First-principles data

hexagonal Pd3InSn2 (P-6m2)
functional: PET-OMat-S (machine-learned potential)
formation energy per atom: -0.46 eV per atom

trigonal MgTlO6Br (P-31c)
functional: MACE-MPA-0 (machine-learned potential)
formation energy per atom: -0.68 eV per atom

hexagonal TiAuGa (P-6m2)
functional: PET-MAD-S 1.6 (machine-learned potential)
remark: doubtful: it relaxed to a cell whose proportions differ from the given one's by over 8%
formation energy per atom: -0.44 eV per atom

tetragonal Tl2CdTiS4 (I-42m)
functional: TM
formation energy per atom: -0.81 eV per atom

trigonal VMo2TaS8 (P3m1)
functional: r²SCAN+rVV10
formation energy per atom: -1.11 eV per atom

tetragonal ScTi2BiO6 (I4mm)
functional: MS-B86bl
remark: doubtful: it includes the strain energy of another functional's geometry
formation energy per atom: -2.44 eV per atom

tetragonal TiPtNiHg (I-4m2)
functional: DFT-r2SCAN
formation energy per atom: -0.36 eV per atom

monoclinic Sn6Ge7C3 (Pm)
functional: DFT-r2SCAN
formation energy per atom: 0.47 eV per atom

Li2BaGeS3Se (Cm)
functional: DFT-HSE06
formation energy per atom: -1.36 eV per atom

LiAu4 (Immm)
functional: SevenNet-l3i5 (machine-learned potential)
formation energy per atom: -0.26 eV per atom

RuPt (Pmma)
functional: DFT-r2SCAN
formation energy per atom: 0.10 eV per atom

Pb4GeSe5 (I4)
functional: DFT-PBEsol
formation energy per atom: -0.46 eV per atom

cubic TiCo4Pt (F-43m)
functional: DFT (LDA)
formation energy per atom: -0.30 eV per atom

triclinic C10H7Br2NO3S (P-1)
functional: r²SCAN+D3(BJ)
formation energy per atom: -0.26 eV per atom

monoclinic Zr2Ir2Cu (C2/c)
functional: BLYP
remark: doubtful: it includes the strain energy of another functional's geometry
formation energy per atom: -0.66 eV per atom

monoclinic Pb2Sn3HgTe6 (C2/m)
functional: DFT-PBEsol
formation energy per atom: -0.26 eV per atom

tetragonal Ca2TaO4 (I4/mmm)
functional: DFT (LDA)
remark: doubtful: it includes the strain energy of another functional's geometry
formation energy per atom: -3.19 eV per atom

cubic Y2AuMg (Fm-3m)
functional: DFT-r2SCAN
formation energy per atom: -0.47 eV per atom

trigonal CdHg7S5Se3 (P3m1)
functional: SevenNet-0 (machine-learned potential)
formation energy per atom: -0.22 eV per atom

CdSnP2 (Amm2)
functional: DFT-HSE06
remark: doubtful: it includes the strain energy of another functional's geometry
formation energy per atom: -0.06 eV per atom
experimental value: CdSnP2 (I-42d): formation enthalpy = -89.8 kJ/mol

Zr2Hf2C3N (R-3m)
functional: SCAN+rVV10
formation energy per atom: -1.36 eV per atom

tetragonal Mg2Pt2ZnIn (P-4m2)
functional: DFT-PBEsol
formation energy per atom: -0.49 eV per atom

FePt4PdSb (P4/mmm)
functional: DFT-r2SCAN
formation energy per atom: -0.32 eV per atom

hexagonal V2Rh2GaAl (P-6m2)
functional: RPA@r²SCAN
formation energy per atom: -0.56 eV per atom

V2Rh2In (I4/mmm)
functional: r²SCAN+D3(BJ)-ATM
formation energy per atom: -0.43 eV per atom

monoclinic Na3BrI2 (Cm), P1 order
functional: DFT-PBEsol
formation energy per atom: -1.41 eV per atom

rhombohedral NaRuO3 (R-3c)
functional: SevenNet-l3i5 (machine-learned potential)
remark: not the ground state
formation energy per atom: -1.14 eV per atom

Ta2NbW2Mo4 (C2/m)
functional: BLYP
remark: doubtful: it includes the strain energy of another functional's geometry
formation energy per atom: -0.11 eV per atom

rhombohedral BeCd6S7 (R3m)
functional: DFT-r2SCAN
formation energy per atom: -0.79 eV per atom

rhombohedral IrNiGe2Si2 (R-3m)
functional: r²SCAN-L
remark: doubtful: it includes the strain energy of another functional's geometry
formation energy per atom: -0.15 eV per atom

rhombohedral GeSiC2 (R3m)
functional: r²SCAN+rVV10
formation energy per atom: 0.62 eV per atom

Al4InGaN2 (P-6m2)
functional: DFT-PBEsol
formation energy per atom: -0.40 eV per atom